DFT results

Formula, Symmetry, Case, Theory, Remark, Highest optical phonon frequency at Γ [cm⁻¹]
Ge3N2O3, Cmcm, -, Hartree-Fock+SOC, doubtful: it relaxed to a cell whose proportions differ from the given one's by over 8%; without LO-TO splitting, 1124
Ga8TeSe7, P3m1, +1.5% uniaxial strain along [11-20], rVV10, without LO-TO splitting, 281
TiPtPd, P4/nmm, -, GGA-PBEsol, without LO-TO splitting, 249
ilmenite-type MnNiO3, R-3, -1% biaxial strain in the (0001) plane, PET-OMat-S (machine-learned potential), without LO-TO splitting, 632
HfTiNi2W2, Imm2, -, GGA-PBEsol, without LO-TO splitting, 310
HgNi, Pm-3m, -2.25% biaxial strain in the (001) plane, rev-vdW-DF2, without LO-TO splitting, 184
Ga7P4As3, R3m, on the lattice of Al7P4As3, GGA-PBEsol, without LO-TO splitting, 369
Ta2NbRu2Cu, P4mm, -, GGA-PBEsol, without LO-TO splitting, 214
MgNi, P4/mmm, -, HSEsol, without LO-TO splitting, 290
TiAl3-type Pd3In, I4/mmm, -, vdW-DF2, without LO-TO splitting, 162
Al2SbAs, P4/mmm, "+2.4% uniaxial strain along [110], other dimensions held", HSE, without LO-TO splitting, 261
TiSn2Se6, P-31m, on the lattice of TiSn2S6, LDA, without LO-TO splitting, 299
SrCd2TeO6, R-3, -, HSE, without LO-TO splitting, 735
NbCo2Cu, Fm-3m, on the lattice of NbCo2Al, r²SCAN, without LO-TO splitting, 226
CaTi2Pt2, I4/mmm, -, HSE, without LO-TO splitting, 305
Sr2STe, P4/mmm, on the lattice of Ba2STe, GGA-PBEsol, without LO-TO splitting, 128
Cu2Sn, Fm-3m, -, GGA-PBEsol, without LO-TO splitting, 198
Zr2SiP3, P-4m2, -, MACE-MPA-0 (machine-learned potential), without LO-TO splitting, 307
Sc3HfZr2Ni6, C2/m, +2% biaxial strain in the (001) plane, PET-MAD-S 1.6 (machine-learned potential), without LO-TO splitting, 228
LiBiTe2, R-3m, -, LDA, without LO-TO splitting, 207
CuAgGeS2Te, Cm, +3% biaxial strain in the (010) plane, GGA-PBEsol, without LO-TO splitting, 343
Ga4SnO8, C2/m, -, r²SCAN, without LO-TO splitting, 777
Au2HgSiSSe3, Cm, -, r²SCAN, without LO-TO splitting, 489
LuScN2, C2/m, -, r²SCAN, without LO-TO splitting, 655
KLaIn2I5Cl, P1, -, r²SCAN, without LO-TO splitting, 217
AgCuCo2O4, P-6m2, -, PET-OMat-S (machine-learned potential), without LO-TO splitting, 700
Cd6S3Se2Te, R3m, -, GGA-PBEsol, without LO-TO splitting, 288
Pd2In3, P-3m1, -2% uniaxial strain along [11-20], HISS, "doubtful: differences from other cells or methods may come from unequal k-meshes, smearings or other settings; without LO-TO splitting", 188
CaF2-type PtAl2, -, -2.4% uniaxial strain along [001], LDA, without LO-TO splitting, 326
Sc2InN3, P2/m, -, PET-OMAD-S (machine-learned potential), without LO-TO splitting, 619
NiAs-type IrSn, P63/mmc, at 3 GPa, HSE, without LO-TO splitting, 182
SrAlO3, Pm-3m, +1.5% shear strain between [110] and [001], GGA-PBEsol, without LO-TO splitting, 636